{"formula": "C6H11AuCl2S3", "sg": "P2_12_12_1", "case": "under uniaxial strain of +2% in the [001] direction, other dimensions fixed", "xc": "BEEF-vdW", "electron effective mass [m_e]": 2.97}
{"formula": "CdZrF6", "sg": "Cmme", "xc": "DFT-PBEsol", "electron effective mass [m_e]": 0.65}
{"formula": "SrMnTeO6", "sg": "P312", "xc": "LDA+U", "remark": "doubtful", "electron effective mass [m_e]": 0.76}
{"formula": "ScB4Sb5", "sg": "I-4", "xc": "DFT-r2SCAN", "electron effective mass [m_e]": 0.82}
{"formula": "Cs2CeI6", "sg": "P-3m1", "xc": "DFT-HSE06", "remark": "doubtful", "electron effective mass [m_e]": 4.30}
{"formula": "silver(I) phosphide (Ag3P)", "sg": "Pm-3m", "xc": "DFT-r2SCAN", "electron effective mass [m_e]": 0.29}
{"formula": "CsAsCl6", "sg": "F-43m", "case": "on the lattice of CsVCl6", "xc": "WC", "electron effective mass [m_e]": 0.93}
{"formula": "GeBi4Se7", "sg": "P-3m1", "xc": "r2SCAN+rVV10", "electron effective mass [m_e]": 0.16}